Formula  Space group  System  Method  Remark  Result
gas-phase dissociation SiPhF3 → SiF3 + Ph  -  -  ωB97M-V//ωB97X-D3(BJ)  not checked against measurements  bond dissociation energy at 0 K 4.78 eV
gas-phase dissociative electron attachment e⁻ + SiI(NMe2) → Si(NMe2) + I⁻  -  -  ωB97M-V//ωB97X-D3(BJ)  not checked against measurements  thermochemical threshold energy at 0 K 0.09 eV
cyclo[CCCCHCH]* → CCHCHCC* on Ru(10-15)  -  -  rev-vdW-DF2  -  C-C distance in the transition state (breaking bond) 1.91 Å; magnitude of the transition state's imaginary frequency (rigid slab) 324 cm-1; net Bader charge on the adsorbate in the transition state -1.14 e; zero-point correction to the forward barrier -0.05 eV
isolated slab with 8 metal-atom layers built from bulk ferroelectric Pca21 Hf0.5Zr0.5O2 in the (001) orientation  -  polar axis c, Hf and Zr in alternate planes, with 1 × (OH⁻ added on the positive face and H⁺ added on the negative face) per 26 Å² cell  PBEsol on r2SCAN+rVV10 geometries  not checked against measurements; rough, as the bare film leaves this phase  energy change from the bare film (per pair of charges put on the faces, taking up H2O, negative if favorable) -1.429 eV
a-Si3N4 (F: 4.3 nm⁻², NH: 4.3 nm⁻²)  -  reaction F* + MoCl5 → Cl* + MoFCl4, 1.16 nm² cell  r2SCAN+rVV10  this method missed its lab check on barriers; a lower path may exist; its edge-sharing tetrahedra may be unusually reactive; one patch of a glass that a learned potential made; the slab has a lower form  activation barrier (from the adsorbed state) 1.52 eV; transition-state energy (relative to the separated reactants) 0.54 eV
hydroxylated (-111) surface of monoclinic HfO2, bearing 2.3 terminal and 2.3 bridging OH groups per square nanometre  -  reaction O-H* + Ru(EtCp)2 → O-Ru(EtCp)* + EtCpH (first ligand exchange), 1.31 nm² cell  HSE06-D3(BJ)//r2SCAN+rVV10  r2SCAN+rVV10 missed its lab check on barriers; the reference surface relaxed to a lower form  activation barrier (from the adsorbed state) 2.17 eV; transition-state energy (relative to the separated reactants) 0.86 eV; reverse barrier (from the adsorbed products) 0.31 eV; overall barrier (largest rise from any state to a later one, desorption included) 3.18 eV
a-InGaZnO (In:Ga:Zn = 1:1:2)  -  In atom (bonded to 5 O; to 6 O without the defect; 2.48 Å from the defect) at an O vacancy holding two H (charge 0; as two H on metals; the missing O was bonded to 3 In and 1 Zn; nearest metals In at 2.1 Å, Zn at 2.3 Å, In at 2.5 Å, In at 2.6 Å and Zn at 3.4 Å)  HSE06 on r2SCAN geometries  such values missed their lab check, which had only other elements; a learned potential made the glass; includes a lasting rearrangement of the glass  quadrupole coupling C_Q of ¹¹⁵In 211 MHz
bare TiN(100)  -  reaction [C2H3O2]* + Ru(dmbd)(CO)3 → [C2H3O2]Ru(dmbd)(CO)2* + CO (Ru(dmbd)(CO)3 = tricarbonyl(2,3-dimethylbutadiene)ruthenium) at a full inhibitor layer of acetic acid (bound by AcOH → C2H3O2* + ½ H2; 5.6 per nm²), less one molecule per cell,, 1.78 nm² cell, gas at 10 Pa  transition-state theory on optB88-vdW//r2SCAN+rVV10  not checked against measurements; a spectator ligand has slipped on or left its metal; an upper limit; assumes that the by-product leaves freely; its electronic state is in doubt; no saddle was found; the final products' energy is unknown; the products lie above the transition state; with estimated vibrations  log10 of the net rate per site in s⁻¹, ignoring competing reactions (150 °C) -20.9; log10 of the net rate per site in s⁻¹, ignoring competing reactions (250 °C) -17.3; log10 of the net rate per site in s⁻¹, ignoring competing reactions (350 °C) -15.0
4H-SiC  -  substitutional Zn on the Si site (Zn_Si), 4H polytype, charge +1, spin 3/2, on the hexagonal site of Si, about C3v symmetry, nucleus: C with 4 Si at 1.88 to 1.89 Å, 2.95 Å from the atom with the most spin, mean of 6 alike  r2SCAN on HSE06 geometries  in a test radical the isotropic part was over 25% off the all-electron value  isotropic ¹³C hyperfine coupling a 4.43 MHz; axial ¹³C hyperfine coupling b (A∥ = a + 2b) 2.21 MHz
Cu  Fm-3m, No. 225  in uniaxial strain normal to (100), lateral lattice held  r2SCAN meta-GGA  -  distance between the Cu-Cu neighbours that the load stretches most (at 0% tensile strain) 2.527 Å; distance between the Cu-Cu neighbours that the load stretches most (at 1.2% tensile strain) 2.542 Å; distance between the Cu-Cu neighbours that the load stretches most (at 3% tensile strain) 2.565 Å; distance between the Cu-Cu neighbours that the load stretches most (at 6% tensile strain) 2.604 Å; distance between the Cu-Cu neighbours that the load stretches most (at 9% tensile strain) 2.643 Å; distance between the Cu-Cu neighbours that the load stretches most (at 12% tensile strain) 2.683 Å
Al7BN8  Cm, No. 8  substitutional C on the B site (C_B), an ordered alloy, with the pure elements as reservoirs  HSE06 hybrid DFT  not checked against measurements  formation energy with Fermi level in mid gap 4.49 eV; most stable charge with Fermi level in mid gap 1 e; formation energy with Fermi level at valence band top (charge +1) 1.96 eV; formation energy with Fermi level at valence band top (charge 0) 5.08 eV; formation energy with Fermi level at valence band top (charge -1) 9.01 eV
gaseous NbO2⁻  -  singlet, anion of: niobium dioxide  ωB97X-D3(BJ)  -  zero-point energy 0.139 eV
[Pd(OH)2(H2O)2] in aqueous solution  -  square planar, singlet  B3LYP-D4/C-PCM with 12 explicit outer waters  -  mean bond length from Pd to hydroxide 1.998 Å; mean bond length from Pd to water 2.094 Å; mean number of hydrogen bonds donated to the outer waters 6; mean number of hydrogen bonds accepted from the outer waters 4.7
hydroxylated rutile SnO2(110) with 4.7 terminal OH and 4.7 bridging OH per nm², with SiCl4 adsorbed  -  coverage 0.78 per nm², intact  RPBE-D3//r2SCAN+rVV10  not checked against measurements; depends on the slab's thickness  adsorption energy (negative if bound) -0.40 eV
LiAu3Sn4  P63mc, No. 186  r2SCAN structure  r2SCAN + Boltzmann transport with a constant mean free path  this method missed its lab check; so anisotropic that a polycrystal's value can lie far from the mean  apparent carrier density from the size of the mean Hall coefficient at 295 K 2.77 ×10²² cm⁻³; Hall mobility at 295 K per nm of mean free path 1.12 cm²/(V s)
bare (110) face of NiAl  -  reaction H2 → H* + H*, 0.92 nm² cell  r2SCAN+rVV10  not checked against measurements  reaction energy (from the separated reactants to the adsorbed products, with the surface annealed) -0.85 eV
free-standing (010) slab of antipolar orthorhombic (Pbca) ZrO2 with 6 cation layers  -  indexed on a 10.1 × 5.3 × 5.1 Å cell, at -1.5% biaxial strain, bare  one-shot HSE06 on r2SCAN+rVV10 orbitals and geometries  not checked against measurements; the k-mesh can miss a band edge  ionisation energy (mean of both faces) 8.38 eV; electron affinity (mean of both faces) 3.37 eV; theoretical band gap (counting any surface states) 5.01 eV
water attack on the SiN_x model cluster SiF3-N(SiH3)2 in the aqueous phase with rupture of the Si–N bond  -  3 further explicit waters, in pure water, associative path  B3LYP-D4/C-PCM  this method missed its lab check; ωB97M-V's Si-N barriers are far below those from measured etch rates  Gibbs energy rise at 25 °C (between the two points that set ωB97M-V's barrier) 30.7 kJ/mol
a-InGaZnO4  -  In atom (with a share of the trapped electrons; neighbours O at 2.16, 2.16, 2.21 and 2.28 Å; nearest metal In at 3.07 Å; 2.03 Å from the defect) at an O vacancy (charge 0; the missing O was bonded to 3 In and 1 Ga; nearest metals In at 1.8 Å, In at 2.0 Å, In at 2.2 Å, Ga at 2.4 Å and Ga at 3.3 Å)  LAK on r2SCAN geometries  such values missed their lab check, which had only other elements; a learned potential made the glass; the sign means little, as η is near 1  quadrupole coupling C_Q of ¹¹⁵In 219 MHz; field-gradient asymmetry η 0.95
the product complex of the gas-phase protolysis IrCp(CO)2 + HI → IrI(CO)2 + CpH  -  singlet  ωB97M-V//ωB97X-D3(BJ)  not checked against measurements  enthalpy at 298 K relative to the separated reactants -56.3 kJ/mol
Rh  Fm-3m, No. 225  decohesion at a (111) layer of interstitial nitrogen atoms, 4.0 N per nm² or 1 per 4 primitive cells of the plane, neutral cell, cut between atomic planes 2.19 Å apart  r2SCAN meta-GGA  not checked against measurements  change in the rigid work of separation per N atom (from the pure crystal's) -1.81 eV; peak traction (in rigid separation) 28.6 GPa; relative change in the peak traction (from the pure crystal's) -17.2 %
second intermediate in the aqueous cleavage of the Si-O bond of Si(CH3)(OH)2-OSi(OH)3 (a cluster model of a low-k organosilicate) by HF with H3O⁺  -  3 further explicit waters, etchant at 1 mol/L, its parts already together, associative path; at this point: adduct  ωB97M-V/SMD//B3LYP-D4  -  Si-O Wiberg bond order (bond to the leaving group) 0.34; intrinsic atomic orbital charge on the central Si 1.85 e; intrinsic atomic orbital charge on the leaving O -0.87 e; Si-F Wiberg bond order (new bond) 0.54
(Lu, Nb) co-doped monoclinic HfO2 (P21/c) with 6.25% Lu and 6.25% Nb on the cation sites  -  stress-free, one quasi-random Hf28Lu2Nb2O64 cell  r2SCAN+rVV10  -  effective coordination number of O 3.4; mean bond length of O 2.124 Å
hydroxylated α-Al2O3(0001), with 15.3 bridging OH per nm²  -  C atom (in a molecule with no bond to the surface; bonded to 2 C and N) of intact adsorbed aniline, coverage 0.73 per nm²  PBEsol ΔSCF on r2SCAN+rVV10 geometries  not checked against measurements  core-level C 1s binding-energy shift (relative to C bonded to N and 2 C in gaseous aniline) -0.63 eV
GaAs  -  substitutional Ti on the Ga site (Ti_Ga), net spin 1 μB at charge 0 and 2 μB at charge -1  r2SCAN + one-dimensional multiphonon theory with HSE06 coupling  one charge would lose its carrier to a band; such values missed their lab check badly, and real capture can be far faster  direct multiphonon capture cross-section at 300 K (electron capture at charge 0) 5.2e-18 cm²
gas-phase dissociation RhCp(CO)(SMe2)⁺ → Rh(CO)(SMe2)⁺ + Cp  -  -  ωB97M-V//ωB97X-D3(BJ)  not checked against measurements; a ground state's spin is unsure  dissociation energy at 0 K 3.72 eV
CoSi2(111) without adsorbates, its outer trilayer consisting of one Co plane between two Si planes  -  Ti atom (bonded to 4 N, and to Co of the surface) of intact adsorbed Ti(NMe2)4, coverage 0.91 per nm²  r2SCAN+rVV10  -  shortest bond length Ti-N 1.97 Å; longest bond length Ti-N 2.21 Å; bond length Ti-Co (to the surface) 3.24 Å; height above the adsorbate-free surface's top heavy atom 1.8 Å
Ti5Si3  P63/mcm  0.2 at.% excess Si  RPBE + transition-state theory with r2SCAN vibrations  the same calculation in r2SCAN missed its lab check on diffusion in compounds; a lower path may exist  Arrhenius activation energy at 300 °C of the net-transport (not tracer) diffusivity of whole formula units (along c) 3.13 eV; log10 of the net-transport (not tracer) diffusivity of whole formula units in cm²/s at 100 °C (along c) -44.2; log10 of the net-transport (not tracer) diffusivity of whole formula units in cm²/s at 300 °C (along c) -29.4; log10 of the net-transport (not tracer) diffusivity of whole formula units in cm²/s at 400 °C (along c) -25.3
amorphous Ga-Zn-O with Ga:Zn = 2:1  -  Ga atom (neighbours O at 1.76, 1.88 and 1.89 Å; nearest metal Ga at 2.88 Å; 1.39 Å from the defect) with the most spin in its sphere at an O vacancy (charge +1; the missing O was bonded to 2 Ga and 1 Zn; nearest metals Ga at 1.4 Å, Ga at 1.8 Å, Zn at 2.6 Å, Ga at 3.5 Å and Zn at 3.6 Å)  r2SCAN meta-GGA  not checked against measurements; a learned potential made the glass; this method's Ga and In couplings were 30 to 70% too small in two measured radicals; the isotropic part lacks core polarization; this form is never the stable one in HSE06  isotropic ⁶⁹Ga hyperfine coupling 958 MHz; principal ⁶⁹Ga hyperfine value (smallest in size) 900 MHz; principal ⁶⁹Ga hyperfine value (middle in size) 901 MHz; principal ⁶⁹Ga hyperfine value (largest in size) 1071 MHz
gaseous Sc(SiMe3)Cl2⁻  -  doublet, anion of: dichloro(trimethylsilyl)scandium  ωB97X-D3(BJ)  -  zero-point energy 3.065 eV
3C-SiC (F-43m) with As on 1.56% of the C sites (7.6×10²⁰ cm⁻³)  -  periodic array of neutral dopants, at the undoped r2SCAN lattice, no spin-orbit coupling  r2SCAN meta-GGA  the same calculation in HSE06 missed its lab check  theoretical change in the band gap (undoped host with as many electrons in jellium) -0.006 eV; optical effective mass (undoped host with as many electrons in jellium) 0.343 m_e; unscreened plasma energy (undoped host with as many electrons in jellium) 1.74 eV
a-InGaZnO (In:Ga:Zn = 2:1:3)  -  O atom (bonded to 2 In and 2 Zn at 1.96 to 2.18 Å), defect-free, quenched sample 2  r2SCAN with semicore states  such values missed their lab check; a learned potential made the glass  quadrupole coupling C_Q of ¹⁷O -3.19 MHz